Compound; Space group; Case; Method; Remark; Result
reaction Ru(C2H5)Cp(CO)2* → Ru(C2H5)Cp(CO)* + CO* on Ru(0001) precovered with 3.1 C2H5 per nm²; -; 1.59 nm² cell; harmonic transition-state theory on optB88-vdW//rev-vdW-DF2; "the same calculation in rev-vdW-DF2 missed its lab check on clean surfaces' barriers; the barrier may be too high, as the path starts above the reactants' lowest state; any barrier to entering the layer is left out; may be too fast, as any rise to the separated fragments isn't counted"; common logarithm of the reaction probability per surface collision from the gas phase at 300 °C, layer blocking not included 0.0
transition state in the aqueous cleavage of the Hf-N bond of HfF3-NH2 (a cluster model of the oxidised surface of a nitride of Hf) by OH⁻; -; "3 further explicit waters, etchant at 1 mol/L, hydrolysis; at this point: Hf-N breaks"; ωB97M-V/SMD//B3LYP-D4; -; "Wiberg bond index (WBI) for the Hf-N bond to the departing group 0.15; IAO partial charge of the central Hf 1.77 e; intrinsic atomic orbital (IAO) charge of the departing nitrogen -0.84 e"
non-crystalline In-Ga oxide of metal composition In:Ga = 1:1; -; hydroxyl's O at interstitial H (charge +1); r2SCAN ΔSCF; "a learned potential made the glass; some sites include a lasting rearrangement of the glass"; O 1s binding energy shift scatter (1σ, 32 sites) 0.36 eV
hydroxylated monoclinic HfO2(-111), with 2.3 terminal OH and 2.3 bridging OH per nm²; -; "surface Hf atom (bonded to 6 O, and to N of the adsorbate; 1.8 Å below the adsorbate-free surface's top heavy atom; one of 2 alike) beside the adsorbed product of the step O-Hf(C5H5)(NMe2)2* + O → O-Hf(C5H5)(NMe2)(NMeCH2)* + OH (earlier: HfCp(NMe2)3 binds at O-H and loses NMe2 as HNMe2), coverage 0.76 per nm²"; HSE06 ΔSCF on r2SCAN+rVV10 geometries; "its lab check passed, but had no case like this; its calibration, in a metal, may not carry over; the product may have lower forms; less sure for a transition metal in a compound"; Hf 4f7/2 binding energy (referenced to the vacuum level of the adsorbate-free surface, calibrated to one measured line) 21.28 eV
TiSi; Pnma; Pᵢ diffusion, in the fastest direction, along [010]; r2SCAN+rVV10 + harmonic transition-state theory on rescaled r2SCAN geometries and vibrations; "not checked against measurements; most of the impurity would be trapped at vacancies, so a measured diffusivity would be lower"; "common logarithm of the diffusion constant in m² s⁻¹ at 100 °C -26.6; common logarithm of the diffusion constant in m² s⁻¹ at 400 °C -17.7; common logarithm of the diffusion constant in m² s⁻¹ at 800 °C -13.6; Arrhenius activation energy Ea of diffusion at 400 °C 1.47 eV; log10 of the diffusion pre-exponential factor D0 (m²/s) at 400 °C -6.7"
one Sc atom on free-standing monolayer h-BN with a four-atom hole (one N and its three neighbours) whose 6 rim atoms each carry one H; -; -; rev-vdW-DF2 on r2SCAN+rVV10 geometries; the same calculation in r2SCAN+rVV10 missed its lab check; "saddle-point energy for passing through, measured from the free-atom limit 0.15 eV; ETS for penetration vs. adatom on the pristine sheet 0.69 eV"
cubic Y2O3; Ia-3; Ni on Y's site, on the Y site with 6 O neighbours at a mean 2.28 Å, net spin 1 μB at charge -2 and 0 μB at charge -3, in a metastable form at charge -3; HISS; "it has rearranged away from the named sites; a lower electronic state was found; one charge would lose its carrier to a band; the host itself traps this carrier about as well; this method missed its lab check"; "transition level ε(2−/3−) measured from the VBM 6.61 eV; transition level ε(2−/3−) measured down from the CBM -0.19 eV"
a shorted capacitor of polar (Pca21) Hf0.5Zr0.5O2 (001) between Ti-ended TiN(111) electrodes; -; 8 cation planes thick, ordered alloy, rock-salt TiN strained to fit the film, abrupt single-domain model, polarization counted from cubic fluorite, with Mo in place of the metal of the electrode's first plane at its top interface, polarized away from the top interface; RPBE on r2SCAN+rVV10 geometries; "not checked against measurements; the film became distorted at an interface; the reference film became distorted at an interface"; top-interface electron barrier change from the unmodified interface 0.39 eV
decomposition of SiH₃Cl* to SiH₃* + Cl* over silicon-terminated NbSi₂(10-12) with preadsorbed iodine (5.2 atoms/nm²); -; 1.53 nm² cell; harmonic transition-state theory on r2SCAN+rVV10//rev-vdW-DF2; "the same calculation in rev-vdW-DF2 missed its lab check on clean surfaces' barriers; the layer rearranges into a higher form than its reference, and a lower one may exist; an adsorbed state may be short-lived; the saddle has no imaginary mode on a rigid slab; the surface itself rearranges"; base-10 logarithm of the per-site reverse rate constant in s⁻¹ at 300 °C and unit coverages 3.3
Cu diffusion along the Σ7 (321)[-111] symmetric tilt grain boundary in fcc Ir; -; -; r2SCAN; this method missed its lab check; "diffusion barrier of the Cu_IrV_Ir pair along [-111] 1.30 eV; diffusion barrier of the Cu_IrV_Ir pair along [1-45] 1.38 eV; Em^[-111] (Cu interstitial/interstitialcy) 2.55 eV; Em^[1-45] (Cu interstitial/interstitialcy) 2.91 eV"
otherwise H-covered 4H-SiC(11-20); -; "reaction Si2H6(g) → SiH3* + SiH3* (dissociative adsorption; SiH3 goes to the Si atom and SiH3 to the C atom) at two bonded surface atoms (bare Si and bare C), 1.07 nm² cell"; r2SCAN+rVV10; -; difference in surface-normal dipole per cell, reacted surface without any gaseous product minus the step's starting surface (positive towards the vacuum) -0.09 e Å
interstitial Si near the interface of SiO2 on Si(001) (model 3); -; 4.2 Å into the amorphous SiO2 from interface 1, bonded to 4 O at charge +2, bonded to 3 O + 1 Si at charge 0; HSE06; "one site in one model; the defect moves or rebonds away from this site; this method missed its lab check"; "+1/0 trap level above the silicon valence band edge 0.08 eV; Ec − E(+1/0), Si 1.04 eV; (+1/0) charge transition level above the VBM of amorphous SiO₂ 3.77 eV; Ec − E(+1/0), amorphous SiO₂ 3.70 eV"
the reaction Ta((CH3)3CN)(HN(CH3)2)(NH)* → Ta((CH3)3CN)(NH)* + HN(CH3)2* on N-terminated ε-TaN(10-11); -; -; harmonic transition-state theory on rev-vdW-DF2; "this method missed its lab check on barriers; the saddle is mainly another motion than the bond's breaking"; "log10(k1/s⁻¹), forward step, T = 200 °C -1.1; log10(k1/s⁻¹), forward step, T = 300 °C 1.5; log10(k1/s⁻¹), forward step, T = 400 °C 3.3; base-10 logarithm of the per-site reverse rate constant in s⁻¹ at 300 °C and unit coverages 1.8"
WSi₂; I4/mmm; Nᵢ diffusion, in the fastest direction, within the (001) plane, under 1 bar of N2, as if the solution stayed dilute and no compound formed; PBEsol + harmonic transition-state theory on rescaled r2SCAN geometries and vibrations; not checked against measurements; "base-10 logarithm of the permeability in atoms per meter per second at 100 °C -31.6; base-10 logarithm of the permeability in atoms per meter per second at 400 °C -9.8; base-10 logarithm of the permeability in atoms per meter per second at 800 °C 0.4"
O at an interstitial site in low-density amorphous InGaZnO₄, ρ = 5.53 g cm⁻³; -; at a site where it rests at charge 0 as a peroxide ion, with O bonded to Ga at 1.86 Å, and O bonded to Zn at 2.12 Å, Zn at 2.14 Å, In at 2.22 Å, Fermi level at the conduction band minimum, against ½O2; HSE06 (relaxed in HSE06); "a learned potential made the glass; not checked against measurements, and a related check on crystals missed; one site in one model; the glass itself moved as HSE06 relaxed it"; formation energy in charge state -1 -0.10 eV
non-crystalline In-Ga oxide of metal composition In:Ga = 1:5; -; "Ga atom (bonded to 4 O; 3.13 Å from the defect) at an O vacancy (charge 0; the missing O was bonded to 3 Ga; nearest metals Ga at 1.4 Å, Ga at 1.7 Å, Ga at 2.1 Å, Ga at 3.1 Å and Ga at 3.6 Å)"; HSE06 on r2SCAN geometries; "such values missed their lab check; a learned potential made the glass"; ⁷¹Ga C_Q -16.4 MHz